DFT results

Formula & Case & Theory & Remark & Ionisation energy (face near the dopants) [eV] & Ionisation energy (far face) [eV] & Electron affinity (face near the dopants) [eV] & Electron affinity (far face) [eV] & Theoretical band gap (counting any surface states) [eV] \\
\hline
a free-standing (001) film of 6 cation layers cut from antipolar orthorhombic (Pbca) Hf0.5Zr0.5O2 & indexed on a 10.0 × 5.2 × 5.1 Å cell, Hf and Zr in alternate planes, bare, doped with 2 Gd for Hf and 1 O vacancy per 53 Å² cell, dopants in the second cation layer & r2SCAN+rVV10 & not checked against measurements; includes a lasting rearrangement of the host; the k-mesh can miss a band edge; 4f levels left out & 7.85 & 6.73 & 4.23 & 3.10 & 3.63 \\